Calculated properties

nitrogen on the oxygen site near the Al2O3/GaN(0001) interface (4.7 Å into amorphous Al2O3 from interface 1 (Ga face, (0001), of GaN), site bonded to 3 Al) was studied in HSE06 hybrid DFT (remark: one site in one model; this method missed its lab check; includes rebonding), where its trap energy E_T − E_v in GaN band-edge reference, vertical transition 0 → -1 equals 2.67 eV, its energy gained by relaxing the defect in charge state -1 from the geometry of charge state 0 equals 1.63 eV and its ΔQ = (Σ m_i ΔR_i²)^½ between charge states 0 and -1 equals 9.1 amu^½ Å.

Within HSE06 hybrid DFT, near-interface V_Ga, fully strained (pseudomorphic) Al0.25Ga0.75N on GaN(0001) (1.6 Å into Al0.25Ga0.75N off interface 1, where GaN presents its Ga face (0001) to Al0.25Ga0.75N, 4×N coordination) (remark: one site in one model; a metastable level; the defect moves or rebonds away from this site; a broken-symmetry spin state; this method missed its lab check; includes rebonding) is found to have a trap energy E_T − E_v in GaN band-edge reference, vertical transition +2 → +1 of 2.51 eV, an energy gained by relaxing the defect in charge state +1 from the geometry of charge state +2 of 1.66 eV and a ΔQ = (Σ m_i ΔR_i²)^½ between charge states +2 and +1 of 10.9 amu^½ Å.